First-principles data

Ba2Sr2BiNi8V7O32 (1-10) in P1
functional: r2SCAN+U
surface energy γ: 0.9 J m-2

LiCu3AlSbO6 in P6322, (11-21) surface
functional: r2SCAN meta-GGA
remark: may be polar
surface energy γ: 1.3 J m-2

Ba2Nb2O7 (010) in Cmc21
functional: GGA-PBEsol
surface energy γ: 0.3 J m-2

Pa4Ge3 (411) in I-43d
functional: GGA-PBEsol
surface energy γ: 1.6 J m-2

CsAlGeO4 (001) in P21
functional: r2SCAN meta-GGA
surface energy γ: 0.6 J m-2

AgTi12B6O6N6 (0001) in P-62m, another cut
functional: r2SCAN meta-GGA
surface energy γ: 0.4 J m-2

Hf4TiN5 (10-17) in R-3m
functional: r2SCAN meta-GGA
surface energy γ: 1.8 J m-2

Sc3RuBr4 (102) in P21/m
functional: r2SCAN+rVV10
surface energy γ: 0.1 J m-2